{"formula": "monoclinic B4Cu4Se7Te", "sg": "#3", "case": "(210) surface plane", "xc": "r²SCAN", "surface formation energy [J/m2]": 0.34}
{"formula": "PbSn7O16", "sg": "Fmmm", "xc": "r2SCAN+rVV10", "K0 [GPa]": 204}
{"formula": "orthorhombic Nb5SnTeTi", "sg": "#25", "xc": "r2SCAN+rVV10", "ΔEf [eV atom⁻¹]": -0.31}
{"formula": "Th2CO2", "sg": "P-3m1", "case": "carriers: both", "xc": "a model fitted to full electron-phonon transport (PBEsol, on bands fitted to HSE06's, with spin-orbit coupling)", "highest direction-averaged electron power factor (PF), modelled by a fit to full matrix elements [μW/(cm K²)]": 15, "peak directionally averaged thermoelectric power factor for holes, predicted by a model fit to full matrix elements [μW/(cm K²)]": 12}
{"formula": "hexagonal SiYZn", "sg": "#187", "xc": "r²SCAN", "ΔEf [eV atom⁻¹]": -0.72}
{"formula": "Al3SbTe3", "sg": "Amm2", "case": "(113) surface", "xc": "r2SCAN+rVV10", "surface formation energy [J/m2]": 0.47}
{"formula": "Na2HgGeS4", "sg": "I-42m", "xc": "HSE", "calculated Eg^dir [eV]": 2.55}
{"formula": "Ruddlesden-Popper Ba2O4Zr", "xc": "r²SCAN", "K0 [GPa]": 116}
{"formula": "orthorhombic AlNaTe3", "sg": "#62", "xc": "r2SCAN+rVV10", "shear modulus μ [GPa]": 12, "Young's modulus (Y) [GPa]": 31}
{"formula": "monoclinic Cu2HfO11Ta2W", "sg": "#15", "xc": "r2SCAN+U", "crystal density [g cm⁻³]": 8.06, "E_hull (compound itself excluded from the hull) [meV atom⁻¹]": 44}
{"formula": "rhombohedral Fe6Ge16Si3", "sg": "#166", "xc": "r²SCAN", "remark": "the magnetic order is undecided", "maximum magnetic moment on an individual atom [Bohr magnetons]": 2.78, "saturation magnetization [T]": 0.32, "magnitude of the spin polarisation P at the Fermi energy [%]": 5, "ferromagnetic stabilization energy relative to the lowest competing magnetic order [meV per magnetic atom]": 0.0}
{"formula": "CuPd4O5", "sg": "Ama2", "xc": "r2SCAN+U", "crystal density [g cm⁻³]": 7.78}
{"formula": "scheelite calcium tungstate", "xc": "HSE06, with r2SCAN's spin-orbit correction", "calculated bandgap of the photodiode absorber [eV]": 5.78}
{"formula": "monoclinic AgCa2I5", "sg": "#12", "xc": "r²SCAN", "ΔEf [eV atom⁻¹]": -1.46}
{"formula": "tetragonal GaLiSe4Si", "sg": "#82", "xc": "r2SCAN, static, by perturbation theory", "maximum static SHG coefficient for parallel polarizations [pm/V]": 31.76, "powder-averaged static SHG coefficient [pm/V]": 23.25}
{"formula": "C15 Co2Pu", "xc": "r²SCAN", "maximum magnetic moment on an individual atom [Bohr magnetons]": 5.07, "saturation magnetization [T]": 0.77, "magnitude of the spin polarisation P at the Fermi energy [%]": 92}